| crystal | symmetry | case | theory | remark | result | expt. |
|---|---|---|---|---|---|---|
| MgGe2ZrO5 | P3m1 | - | r2SCAN+rVV10 | - | volume 15.1 Å^3/atom | - |
| ordered Sn0.25Ge0.75Se | Pm | (001) biaxial strain, ε = +1.5% | LDA | doubtful | conduction-band effective mass 0.37 m_0 | - |
| PdPtSi2 | Pmn21 | biaxially strained by +3% in the (001) plane, cell otherwise fixed | r2SCAN | - | near-Fermi-level density of states (DOS, window half-width ≈ 0.2 eV) 0.252 states/eV per atom; energy difference ΔE with respect to the unstrained lattice 29.40 meV/atom; direction-averaged in-plane stress σ_ip (positive for tension) 9.755 GPa | - |
| Fe6Zn2CSe | P4/mmm | - | PBEsol | - | volume 13.2 Å^3/atom | - |
| titanium orthosilicate | C2 | - | PBEsol | - | isotropic aggregate V_S 2.578 km/s; θ_D from the mean sound velocity 319.3 K | - |
| ordered W0.5Mo0.5S2 | P-6m2 | under uniaxial strain of +0.5% in the [0001] direction | PET-OMAD-S+D3(BJ) (machine-learned potential) | - | volume 16.5 Å^3/atom | - |
| vanadium monoselenide | Cmcm | - | PBEsol | - | unit-cell edge length a 3.778 angstrom; lattice parameter b 5.952 angstrom; c-axis lattice parameter 5.937 angstrom; mass per unit volume 6.462 g/cm3; average nearest-neighbor distance 2.550 angstrom; d_min(Se–first shell) 2.550 angstrom | - |
| alpha-TeO2 | P41212 | -2.4% uniaxial strain along [110] | PBEsol | - | static dielectric constant ε_0 25.7 | unstrained TeO2 (P41212): static permittivity 23.4 (single crystal, 298 K) |